ULa₃O₆Cl₃ [P6₃/m, no. 176]
functional: HSE06
electronic contribution to the dielectric constant: 4.32
refractive index: 2.08
birefringence magnitude: 0.047
normal-incidence reflectivity from ε∞: 0.123
electronic dipole polarizability: 28.0 Å³ per formula unit

AgAlTe2 [Pmn21]
functional: HSE06
electronic contribution to the dielectric constant: 8.03
refractive index: 2.83
birefringence magnitude: 0.045
normal-incidence reflectivity from ε∞: 0.229
electronic dipole polarizability: 20.4 Å³ per formula unit